* pristine molybdenum (110) substrate, surface Mo atom (bonded to 10 Mo, and to C and Al of the adsorbate; 0.2 Å above the adsorbate-free surface's top heavy atom) beside the adsorbed product of the step AlHMe2 → AlMe2* + H*, coverage 0.89 per nm²: r2SCAN on r2SCAN+rVV10 geometries (remark: the product may have lower forms) Bader effective charge of molybdenum in the ground state 0.17 e, net Bader charge of the core-ionized molybdenum atom, core-hole charge included -0.30 e